Calculated properties

wurtzite AlN, Zn_Al, charge 0, spin 1/2, about C3v symmetry, nucleus: N with 4 Al at 1.89 to 1.90 Å, 2.92 Å from the atom with the most spin, mean of 3 alike / DD-PBE0 on HSE06 geometries / isotropic ¹⁴N hyperfine coupling a: 2.51 MHz / axial ¹⁴N hyperfine coupling b (A∥ = a + 2b): 2.45 MHz / quadrupole coupling eQVzz/h of ¹⁴N: 0.27 MHz / net spin on the atom (in its Voronoi cell): 0.043 electrons